orthorhombic magnesium germanium nitride (#33), W at the Mg position, 1 in 8 / PBEsol+U / net spin moment of the cell: 1.999 μB
delafossite silver indium oxide, W at the Ag position, 1 in 7 / r2SCAN (remark: doubtful: the moment doesn't fit the electron count, so bands are partly filled on this k-mesh) / net spin moment of the cell: 1.519 μB / largest spin moment on one atom: 0.628 μB
alpha-calcium fluoride, Ru at the Ca position, 1 in 8 / r²SCAN+rVV10 / net spin moment of the cell: 4 μB / largest spin moment on one atom: 3.308 μB
CuCoSr2P2 (#187), neutral P-on-Cu antisite defect, 24-atom cell / PBEsol (remark: doubtful) / net spin moment of the cell: 2.921 μB
zincblende cadmium sulfide (#216), Si at the S position, 1 in 16 / r2SCAN / net spin moment of the cell: 1.997 μB / largest spin moment on one atom: 0.366 μB
GaIn7P4As4 (#160), neutral missing P atom (site 1 of 4), 48-atom cell / vdW-DF (remark: doubtful: the moment doesn't fit the electron count, so bands are partly filled on this k-mesh) / net spin moment of the cell: 0.869 μB / largest spin moment on one atom: 0.158 μB
FeCsF4 (#129), neutral missing Fe atom, 24-atom cell / SCAN+rVV10 (remark: not the ground state) / net spin moment of the cell: 14 μB / largest spin moment on one atom: 4.293 μB
BeSe (beryllium selenide) (#129), neutral interstitial H, 64-atom cell / TASK / net spin moment of the cell: 1 μB / largest spin moment on one atom: 0.348 μB
PdF4 (Fdd2), O substituting for F (1-fold site), 12.5% O / PBEsol / net spin moment of the cell: 1 μB / largest spin moment on one atom: 0.804 μB
Al6C3N2 (#166), Te at the N position, 1 in 8 / r2SCAN (remark: doubtful) / net spin moment of the cell: 0.125 μB / largest spin moment on one atom: 0.005 μB
tetragonal silver indium sulfide, Ta at the Ag position, 1 in 10 / LDA (remark: doubtful) / net spin moment of the cell: 0.296 μB / largest spin moment on one atom: 0.179 μB
CuRbCs4Sb2 (#166), neutral Cu-on-Sb antisite defect, 32-atom cell / PBEsol (remark: doubtful: the moment doesn't fit the electron count, so bands are partly filled on this k-mesh) / net spin moment of the cell: 1.757 μB / largest spin moment on one atom: 0.056 μB
Fr4TiSe4 (I-42m), neutral Ti vacancy, 36-atom cell / r2SCAN / net spin moment of the cell: 4 μB
Sr2SnO4 (strontium orthostannate) (#138), C at the O position (site 1 of 3), 1 in 16 / WC / net spin moment of the cell: 2 μB / largest spin moment on one atom: 1.552 μB
ZnGd2O4 (#12), Al at the Zn position, 1 in 4 / PBEsol / net spin moment of the cell: 55 μB / largest spin moment on one atom: 6.848 μB
GaCo2Sc3 (#123), neutral missing Sc atom (13-fold site), 24-atom cell / HSEsol (remark: doubtful) / net spin moment of the cell: 3.108 μB
alpha-sodium monouranate, N at the O position (5-fold site), 6.25% N / PBEsol / net spin moment of the cell: 1 μB / largest spin moment on one atom: 0.289 μB
hexagonal potassium bismuthide (#194), Se at the Bi position, 1 in 6 / HSE06 (remark: doubtful) / net spin moment of the cell: 0.995 μB
SrMg2Ti2O7 (Imm2), neutral Mg-on-Ti antisite, 24-atom cell / SOGGA (remark: doubtful: the moment doesn't fit the electron count, so bands are partly filled on this k-mesh) / net spin moment of the cell: 1.873 μB / largest spin moment on one atom: 0.468 μB
FeNaCs2Br6 (#139), Ba at the Cs position, 1 in 6 / PBEsol (remark: not the ground state) / net spin moment of the cell: 14 μB / largest spin moment on one atom: 3.766 μB
NbTaAl2O8 (#5), neutral Ta-on-Al antisite defect (site 2 of 2), 24-atom cell / TPSS / net spin moment of the cell: 1.994 μB / largest spin moment on one atom: 0.599 μB
CoTlF6 (#148), Zn at the Co position, 1 in 4 / r2SCAN / net spin moment of the cell: 13 μB / largest spin moment on one atom: 3.294 μB
PtCuSr3O6 (#15), Sb at the Pt position, 1 in 4 / PBEsol (remark: not the ground state) / net spin moment of the cell: 3 μB / largest spin moment on one atom: 0.488 μB
Fe2TlSe2 (I4/mmm), Zn substituting for Fe, 1 in 10 / MGGAC / net spin moment of the cell: 31 μB / largest spin moment on one atom: 3.249 μB